We ran r²SCAN on substitutional B on the Si site at the Si-terminated CoSi2(111)/Ti(0001) coincidence interface (ground-state site, 1 solute atom / 0.86 nm², 7:12 surface-cell match, in-plane rotation 10.9°, strain in Ti -2.2% and -2.2%) (remark: an idealized interface, with no sites tried inside the Ti; the partner has distorted; the host has moments that may be an artifact; the interface was relaxed in a higher electronic state) and found that its nearest Co neighbor distance of the B solute is 2.09 Å, its nearest Ti neighbor distance of the B solute is 2.28 Å, its nearest Si neighbor distance of the B solute is 2.40 Å, its QTAIM charge of the B solute is -0.84 e and its volume of the Voronoi polyhedron around the B solute is 10.1 Å3.